{"compound": "pristine (-111) facet of m-HfO2", "system": "surface Hf atom (bonded to 6 O, and to O of the adsorbate; 1.4 Å below the adsorbate-free surface's top heavy atom; one of 2 alike) beside the adsorbed product of the step CCTBA → CO* + C11H10Co2O5* (CCTBA dissociates at its Co-C bond), at a coverage of 0.76/nm²", "method": "r2SCAN+rVV10", "remark": "the product may have lower forms", "shortest Hf–O bond length [Å]": 2.07, "largest bond length d(Hf–O) [Å]": 2.13, "hafnium–oxygen bond distance to the adsorbate [Å]": 2.39}